With r2SCAN, we obtain for Hf₃Si₂ (110) in No. 127 (terminated by a half-occupied layer of Si over Hf) a work function of 4.17 eV. With r2SCAN, we obtain for Ho₃Ag₄Sn₄ (001) in No. 71 (terminated by HoSn₂ over Ho) a work function of 4.60 eV. With r2SCAN, we obtain for the (101) surface of GdFe4Al8 in I4/mmm (ending in GdFe2Al2 over Al) a work function of 3.72 eV. Calculations on CaP₃ (100) in No. 2 (terminated by a half-occupied layer of P over P) with r2SCAN yield a work function of 4.39 eV. With r2SCAN, we obtain for Ni₅Pt₆ (122̄) in No. 1 (terminated by Ni₅Pt₆ over Ni₅Pt₆) a work function of 5.18 eV. Calculations on NdPt₂B (101̄0) in No. 180 (terminated by Pt over Nd₂B₂) with r2SCAN yield a work function of 3.23 eV. With r2SCAN+rVV10, we obtain for Cu₂GaAlTe₄ (101) in No. 121 (terminated by Ga over Te) a work function of 4.99 eV. With r2SCAN, we obtain for Sc₅Ag₄Zn (001) in No. 123 (terminated by Sc over Zn) a work function of 3.20 eV. Calculations on SrPd (001) in No. 63 (terminated by SrPd over SrPd) with r2SCAN yield a work function of 2.97 eV. With r2SCAN, we obtain for MnSn₂ (110) in No. 140 (terminated by 2 Sn over Sn) a work function of 4.43 eV. With r2SCAN, we obtain for FePd₇ (101) in No. 139 (terminated by Pd over Pd, Pd, Pd, Pd and Fe) a work function of 4.82 eV. Calculations on Zr₉Mo₄O₃ (0001) in No. 194 (terminated by Zr₃Mo₃ over 3 Zr) with r2SCAN yield a work function of 3.89 eV. With r2SCAN, we obtain for Mg₂Ir₅SiB₂ (210) in No. 127 (terminated by 2 Ir over 2 B) a work function of 5.25 eV. Calculations on Nb₂V₃Cr (011̄2) in No. 166 (terminated by a half-occupied layer of V over Nb) with r2SCAN yield a work function of 3.88 eV. Calculations on Sr₂NiReO₆ (001) in No. 87 (terminated by Sr₂O₂ over NiReO₄) with r2SCAN yield a work function of 2.15 eV. Calculations on the (101) surface of FeNiRh4Al2 in P4/mmm (ending in 2 Rh over 2 Al) with r2SCAN yield a work function of 4.40 eV. With r2SCAN, we obtain for Sc₂RuSi₂ (201̄) in No. 12 (terminated by Sc over Si) a work function of 3.24 eV. Calculations on the (001) surface of Zr8O3N in C2/m (ending in 2 Zr over 2 Zr and ON) with r2SCAN yield a work function of 3.36 eV. With r2SCAN+rVV10, we obtain for the (20-1) surface of AgCoTe4 in C2/m (ending in half a plane of Te over Te and Co) a work function of 4.57 eV. With r2SCAN, we obtain for WMoO₄ (001) in No. 2 (terminated by O over O and Mo) a work function of 3.93 eV. With r2SCAN, we obtain for Cr₂C (101) in No. 58 (terminated by Cr over C) a work function of 4.20 eV. Calculations on YScNi₂Al (101) in No. 44 (terminated by a half-occupied layer of Al over Sc) with r2SCAN yield a work function of 3.54 eV. Calculations on Ti₈GaC₄ (110) in No. 87 (terminated by Ga over Ti) with r2SCAN yield a work function of 3.78 eV. Calculations on BiNiSe (110) in No. 198 (terminated by Bi over Bi) with r2SCAN yield a work function of 4.12 eV. With r2SCAN, we obtain for Mg₃Sn (101̄0) in No. 194 (terminated by 2 Mg over MgSn) a work function of 3.67 eV. Calculations on Cs (110) in No. 229 (terminated by Cs over Cs) with r2SCAN yield a work function of 2.03 eV. In the lab, it shows a work function of 2.18 eV (bcc, single crystal, (110) face). With r2SCAN, we obtain for ZrOsGe (0001) in No. 189 (terminated by Os₃Ge₂ over Zr₃Ge) a work function of 4.97 eV. Calculations on Zr₅Te₈ (201̄) in No. 12 (terminated by a half-occupied layer of Zr over 4 Te) with r2SCAN+rVV10 yield a work function of 3.79 eV. Calculations on TiAsTe (001) in No. 71 (terminated by Te over Ti) with r2SCAN yield a work function of 5.05 eV. Calculations on CaIrSi₃ (001) in No. 107 (terminated by Ir over 2 Si) with r2SCAN yield a work function of 4.69 eV. Calculations on Ba₄Cu₃Ge₂₀ (100) in No. 223 (terminated by 2 Ge over 6 Ge) with r2SCAN yield a work function of 4.66 eV. With r2SCAN, we obtain for MgCo₆AsP₃ (122) in No. 38 (terminated by CoP over 3 Co) a work function of 4.43 eV.